{"formula": "AuHO", "sg": "Aem2", "xc": "hybrid DFT (HSE06)", "calculated band-gap energy [eV]": 1.2}
{"formula": "TlAlPAs", "sg": "Pmm2", "case": "constrained to the InAlPAs lattice", "xc": "DFT (PBEsol)", "mean nearest-neighbour (NN) spacing [Å]": 2.439, "average distance from the Tl site to its 4 nearest neighbors [Å]": 2.596}
{"formula": "HfSiGe₂", "sg": "P3m1", "xc": "MACE-MPA-0 (machine-learned potential)", "volume per atom [A^3/atom]": 24}
{"formula": "SnSiO₄", "sg": "P3̄m1", "xc": "rigid-ion Morse (force field)", "volume per atom [A^3/atom]": 22}